When hexagonal WSi2 in P6222 (+2% uniaxial strain along [0001], other dimensions held) is calculated with M06-2X, the calculated band gap is 2.62 eV. Measurements on WSi2 (hexagonal, P6222) find a band gap of 0.4 eV (film, resistivity vs temperature).

We ran PBE0 on ZnCd4Se2Te3 in Cm, No. 8 and found that its calculated band gap is 1.82 eV.

We ran DFT-HSE06 on GaAlBAs2P in P1, No. 1 and found that its calculated band gap is 1.29 eV.

When BaRhIrSn2 in I-4m2, No. 119 (-1.2% biaxial strain in the (100) plane) is calculated with DFT (LDA), the calculated band gap is 0.00 eV.

When RbCrS2O8 in P-3, No. 147 is calculated with LC-ωPBE, the calculated band gap is 10.78 eV.

We ran DFT-PBEsol on AuSnBi in Cm, No. 8 and found that its calculated band gap is 0.00 eV.

When BaSnO3 in P4/mmm, No. 123 (on the lattice of BaTiO3) is calculated with WC, the calculated band gap is 1.88 eV. In experiments on unstrained BaSnO3 (perovskite, Pm-3m), the band gap is 3.1 eV.

We ran PBE0 on ZnGaNO in Pca2_1, No. 29 and found that its calculated band gap is 3.32 eV.